Simulation summary

compound  symmetry  method  remark  highest zone-center phonon [cm⁻¹]
RbNa2BN2  I4/mmm  PBEsol  without LO-TO splitting  1649